First-principles data

[HSE06 + transition-state theory with a kT/h prefactor] an O vacancy near the interface of SiO2 on the polar faces of 4H-SiC, 0.9 Å into the amorphous SiO2 from interface 1, the Si face, (0001), of 4H-SiC against SiO2, total charge 0, reaction: Si-Si + H2 → Si-H + H-Si (remark: one path at one site in one model; may include a change elsewhere in the stack; not checked against measurements): log10 kf (kf in s⁻¹, ZPE-corrected) at 125 °C = -5.5, log10 kf (kf in s⁻¹, ZPE-corrected) at 400 °C = 2.3, log10 of the reverse-reaction rate per second with zero-point vibrational energy correction, 125 °C = -17.0, log10 of the reverse-reaction rate per second with zero-point vibrational energy correction, 400 °C = -4.5